crystal, symmetry, system, method, result
zinc-blende BeTe, -, interstitial H atom, r2SCAN+rVV10, binding energy of an extra hydrogen atom to the host lattice -2.03 eV; partial atomic volume of a single added H atom 7.5 Å^3; net cell magnetic moment change ΔM for one added H atom 0.00 μB
ordered Mg0.25Cd0.25Zn0.5BeTe2, #1, -, "HSE06 with spin-orbit coupling where it matters, averaged at 300 K, over all directions", average hole effective mass (HSE06) 0.49 mₑ
La2Ti3O9, #12, -, DFT-HSE06, calculated E_gap with SO coupling 3.57 eV
BeAl2O4, #62, neutral Al vacancy defect, DFT-r2SCAN, net magnetic moment of the vacancy supercell relative to the pristine supercell 3 μB
ErPdAs, F-43m, -, DFT-r2SCAN, atomic volume 20.7 Å^3/atom
Be2AlSbTe2, #44, -, DFT-HSE06, calculated Eg 1.99 eV
TlBaCaY(C2O4)4·8H2O, I-4, -, r2SCAN+rVV10, bulk modulus K 32 GPa
Th3MnSi5, #191, -, DFT-r2SCAN, calculated Eg 0.00 eV
Li13InNb14O28, #147, interstitial H atom, "the study of a defect (r2SCAN, against HSE06's band edges)", mid-gap defect formation energy in the most favourable chemical-potential limit 2.69 eV
Rb2Pt3SnTe6, #166, -, DFT-HSE06, calculated Eg 0.20 eV
SnGe2O6 (100) surface, #136, -, r2SCAN+rVV10, specific surface energy 1.44 J/m²
Zr4Ta4C7, I4/mmm, (001) surface, RPBE, DFT-RPBE CO adsorption energy -0.99 eV
ScCo3Al6Si2 (20-21) surface, #191, -, DFT-r2SCAN, specific surface energy 0.99 J/m²
Bi26MnThAsSe18S2, #1, -, r2SCAN+rVV10, bulk modulus K 34 GPa
Th2Co14B, #136, -, DFT-r2SCAN, density ρ 9.94 g/cc; formation energy with respect to competing phases 3 meV atom⁻¹; cohesion energy 5.07 eV/atom; DOS at EF 0.69 per eV per atom
Mn2Co4AlAs, I41/amd, "double counting: fixed, kelvin: 600", r2SCAN+DMFT at 600 K with a fixed double counting, "smaller of the magnetic-ion shares of the valence and conduction band edge states in DMFT, taken as 0 when no gap exists or a wide band sets it 0.00 %"
SbF3, #40, -, HSE06+D3, total magnetic moment per atom 0.00 μB/atom
Ti3W2SbAs9, C2/m, -, DFT-r2SCAN, density ρ 8.10 g/cc; formation energy with respect to competing phases 69 meV atom⁻¹; cohesion energy 4.30 eV/atom; DOS at EF 0.25 per eV per atom
Co16Si15P, #146, -, DFT-r2SCAN, G 129 GPa; elastic modulus 329 GPa
YBi3O6, #148, -, DFT-HSE06, total magnetic moment per atom 0.00 μB/atom
Li3Ca3RhPd2, P-62m, (11-20) surface, r2SCAN+rVV10, specific surface energy 0.85 J/m²
Li2MgNi2, #166, -, DFT-PBEsol, G 24 GPa; elastic modulus 65 GPa
CsNbWO5F2, #1, -, r2SCAN+rVV10, formation energy with respect to competing phases 12 meV atom⁻¹
MgZnAl2GeTe3, #26, -, DFT-HSE06, total magnetic moment per atom 0.00 μB/atom